Calculated properties

At the GGA-PBEsol level, Ba6FO5 in C2/m shows a bulk modulus K of 73 GPa.

According to MACE-MPA-0 (machine-learned potential), the (11-20) surface of CCrTi in R3m (10.3 Å thin film) has a surface formation energy of 2.6 J/m².

According to rMS-RPBEl, the (001) surface of CHf2N in I41/amd (9.1 Å thin film) has a DOS within ~0.2 eV of E_F of 0.160 states/eV per atom.

According to r2SCAN meta-GGA, Co4GaMn3 in I4/mmm has a DOS within ~0.2 eV of E_F of 0.690 states/eV per atom, a spin polarisation of the electronic states near the Fermi level of 60.85 % and a maximum local spin moment of 3.175 Bohr magnetons.

At the r2SCAN meta-GGA level, MnCo4Pd in P2/m shows a DOS within ~0.2 eV of E_F of 0.625 states/eV per atom, a spin polarisation of the electronic states near the Fermi level of -55.54 %, a G_VRH of 77.79 GPa, a Hill-averaged Young's modulus of 203.5 GPa, a maximum local spin moment of 3.786 Bohr magnetons and a Poisson's ratio (Voigt–Reuss–Hill average) of 0.308.

According to r2SCAN meta-GGA, a neutral P interstitial in In7P6Sb in R3m (42-atom cell) has a maximum host-atom displacement of 1.570 Å.

According to HSE12s+SOC, the (001) surface of InO4W in P21/c (10.6 Å thin film) has a calculated band gap of 1.9 eV.

According to r²SCAN+rVV10, neutral Fe on the Cr site (Fe_{Cr}) in Cr3FeMn2O8 in R-3m (28-atom host supercell, chemical potentials taken from the elemental phases) has a defect formation energy of 2.0 eV.

According to r2SCAN meta-GGA, a neutral Ge vacancy (site 1 of 2) in HfGe2SiO8 in Pm (48-atom cell) has a total spin moment per cell of 3.99 Bohr magnetons and a maximum local spin moment of 0.704 Bohr magnetons.

According to HSE06 hybrid DFT, a neutral C monovacancy (v_{C}) (next to 3 Hf and 3 V) in Al2C2HfV3 in P3m1 (supercell size: 32 atoms) has a DOS within ~0.4 eV of E_F of 0.447 states/eV per atom.

According to r2SCAN meta-GGA, a neutral Rh monovacancy (V_{Rh}) in GaMnNiRh in F-43m (supercell size: 32 atoms) has a DOS within ~0.4 eV of E_F of 0.318 states/eV per atom, a spin polarisation of the electronic states near the Fermi level of 27.90 %, a total spin moment per cell of 37.57 Bohr magnetons and a maximum local spin moment of 3.918 Bohr magnetons.

At the r2SCAN meta-GGA level, a (0001) surface slab of EuHg3 (thickness t ≈ 8 Å) (remark: not the ground state) shows a calculated band gap of 0.0 eV.

At the DFT-LDA level, a substitutional Mo impurity at the Zr site (Mo_{Zr}) (14-fold site) in Si3Zr5 in Fmmm (site fraction 1/20) (remark: doubtful: it includes the strain energy of another functional's geometry) shows an energy of substitution of 0.3 eV.

According to DFT-LDA, the (110) surface of AlCo2Si in P4/mmm (11.4 Å thin film) has an E_vac − E_F of 5.1 eV.

According to rVV10, PdSe2Sn in R-3m has a calculated band gap of 0.0 eV.

According to r2SCAN meta-GGA, C5Hf2Ta2W in R-3m has a DOS within ~0.4 eV of E_F of 0.282 states/eV per atom.

According to HISS, the (001) surface of CuInS3Sr in P21/m (8.1 Å thin film) (remark: doubtful: it includes the strain energy of another functional's geometry) has a surface formation energy of 0.4 J/m².

At the HSE06 hybrid DFT level, N substituting for O (6-fold site) in Ba4CeMn3O12 in R-3m (1 in 36) (remark: not the ground state; doubtful) shows a calculated widest gap in the density of states around E_F of 2.692 eV, a calculated energy of the lowest unoccupied state relative to the highest occupied state of 2.692 eV, a total spin moment per cell of 26 Bohr magnetons and a maximum local spin moment of 2.935 Bohr magnetons.

According to HSE06+D3(BJ), a neutral Se monovacancy (V_{Se}) (site 1 of 3) in ordered Hf0.8Zr0.2Se2 in C2/m (45-atom host supercell, chemical potentials taken from the elemental phases) (remark: doubtful: it includes the strain energy of another functional's geometry) has a defect formation energy of 4.1 eV.

According to PET-OMat-S (machine-learned potential), InRh8 in I4/mmm has a G_VRH of 99.19 GPa, a Hill-averaged Young's modulus of 257.6 GPa, a stiffness matrix element C11 of 350.9 GPa, a stiffness matrix element C12 of 129.9 GPa, a stiffness matrix element C13 of 158.5 GPa and a stiffness matrix element C33 of 322.4 GPa.

At the mBEEF level, Ca4PtAu in P4/mmm (remark: doubtful: it includes the strain energy of another functional's geometry) shows a formation energy from the elements of -0.7 eV atom⁻¹.

At the HSE12s level, a (100) film of Y2Zn2Al (about 10 Å thick (on the ordered crystal's own axes)) shows a calculated band gap of 0.0 eV.

According to HSE06 hybrid DFT, PdRh3 in P4/mmm has a calculated band gap of 0.0 eV.

According to GGA-PBEsol, the (001) surface of AuCuS3Se in P21/m (15.3 Å thin film) has a calculated lowest direct band-gap energy E_dir of 0.889 eV.